- Ti4IrCo (space group P4/mmm), +1.2% shear strain between [100] and [001]: DFT-PBEsol (remark: doubtful) magnetic moment 0.03 μ_B/atom
- Sc3Co2Zn (space group P4/mmm, No. 123), spins ferromagnetic: DFT (r2SCAN) enthalpy of formation -0.38 eV/atom
- YbNi2Ge2 (space group I4/mmm), +3% uniaxial strain along [001]: WC density of states within about 0.2 eV of the Fermi energy 1.435 states/eV per atom
- Pb2TiO4 (space group I4/mmm, No. 139), at 12 GPa: DFT (r2SCAN) V/N 13.1 Å3/atom